With r2SCAN molecular dynamics, we obtain for the recoil ejection of Al(NH2) from the surface of NH<sub>2</sub>/H-terminated AlN(10-10) surface, with one NH<sub>2</sub> atop every topmost Al and one H atop every topmost N (single trajectory, recoil energy 17.25 eV, whole Al(NH<sub>2</sub>) group kicked along the outward surface normal, 3 Al–N bonds to the surface, group's Al atom 2.49 Å below the topmost atom, 0.93 nm² cell, 0 K) a magnetic moment within the Al(NH2)'s atomic spheres (at 6.17 fs) of 0.00 μB, a magnetic moment within the Al(NH2)'s atomic spheres (at 12.6 fs) of 0.00 μB, a magnetic moment within the Al(NH2)'s atomic spheres (at 19.36 fs) of 0.00 μB, a magnetic moment within the Al(NH2)'s atomic spheres (at 28.2 fs) of 0.00 μB, a magnetic moment within the Al(NH2)'s atomic spheres (at 37.2 fs) of 0.00 μB and a magnetic moment within the Al(NH2)'s atomic spheres (at 49.2 fs) of 0.14 μB.